Simulation summary

According to TPSSh, ordered Ba₀.₅Ca₀.₅Se [#123] (remark: doubtful: it includes the strain energy of another functional's geometry) has an alloy formation enthalpy from the Fm3̄m parent compounds BaSe and CaSe of 108.0 meV per atom.